{"compound": "4H-silicon carbide", "system": "complex formed by substitutional O on the C site and substitutional Ge on the Si site, 4H polytype, charge +1, spin 1/2, on the hexagonal site of C and the quasi-cubic site of Si, about Cs symmetry, nucleus: Si with 4 C at 1.86 to 1.89 Å, 2.96 Å from the atom with the most spin", "method": "HSE06", "remark": "the isotropic part lacks core polarization", "isotropic ²⁹Si hyperfine coupling a [MHz]": -17.5, "axial ²⁹Si hyperfine coupling b (A∥ = a + 2b) [MHz]": -1.75}
{"compound": "beta-silicon nitride", "system": "complex formed by Si on the N site and substitutional C on the N site, charge -1, spin 1/2, on the N site with 3 Si at a mean 1.73 Å and the N site with 3 Si at a mean 1.73 Å, about C1 symmetry, nucleus: Si with 4 N at 1.69 to 1.73 Å, 2.99 Å from the atom with the most spin", "method": "HSE06", "remark": "this charge is never the stable one; the isotropic part lacks core polarization", "isotropic ²⁹Si hyperfine coupling a [MHz]": -47.9, "axial ²⁹Si hyperfine coupling b (A∥ = a + 2b) [MHz]": -1.72}
{"compound": "diamond cubic silicon", "system": "complex formed by Ga on a lattice site and Au on a lattice site, charge 0, spin 1, about C3v symmetry, nucleus: Si with 4 Si at 2.35 to 2.36 Å, 5.94 Å from the atom with the most spin, mean of 6 alike", "method": "PBEsol on HSE06 geometries", "remark": "the ground state is unsure; the isotropic part lacks core polarization", "isotropic ²⁹Si hyperfine coupling a [MHz]": -9.33, "axial ²⁹Si hyperfine coupling b (A∥ = a + 2b) [MHz]": -2.07}
{"compound": "hafnon (hafnium silicate)", "system": "substitutional Bi on the Hf site, charge 0, spin 1/2, about D2d symmetry, nucleus: Si with 4 O at 1.62 to 1.63 Å, 3.67 Å from the atom with the most spin, mean of 4 alike", "method": "HSE06", "remark": "the isotropic part lacks core polarization", "isotropic ²⁹Si hyperfine coupling a [MHz]": -6.26, "axial ²⁹Si hyperfine coupling b (A∥ = a + 2b) [MHz]": -1.41}
{"compound": "low quartz (silica)", "system": "complex formed by substitutional S on the O site and substitutional P on the Si site, charge 0, spin 1/2, about C1 symmetry, nucleus: Si with 3 O at 1.61 to 1.62 Å and 1 S at 2.06 Å, 3.32 Å from the atom with the most spin", "method": "HSE06", "remark": "this charge is never the stable one; the isotropic part lacks core polarization", "isotropic ²⁹Si hyperfine coupling a [MHz]": -9.93, "axial ²⁹Si hyperfine coupling b (A∥ = a + 2b) [MHz]": -1.70}
{"compound": "zinc-blende SiGe", "space_group": "F-43m", "system": "Mn on Si's site, an ordered alloy, charge +1, spin 1, about Td symmetry, nucleus: Si with 4 Ge at 2.40 Å, 7.86 Å from the atom with the most spin, mean of 12 alike", "method": "HSE06", "remark": "may be spin-contaminated; the isotropic part lacks core polarization", "isotropic ²⁹Si hyperfine coupling a [MHz]": 0.83, "axial ²⁹Si hyperfine coupling b (A∥ = a + 2b) [MHz]": 0.92}